{"compound": "monoclinic Sb₂Ga₂P₃As", "space_group": "Pm", "method": "DFT (PBEsol)", "volume per atom [Å^3/atom]": 25.8}
{"compound": "IrPt3Si4", "space_group": "Pm", "system": "+2.4% biaxial strain in the (010) plane", "method": "DFT (r2SCAN)", "density of states within about 0.2 eV of the Fermi energy [states/eV per atom]": 0.228, "strain energy Es [meV per atom]": 15.04, "average in-plane stress (σxx + σyy)/2 (tensile > 0) [GPa]": 6.342}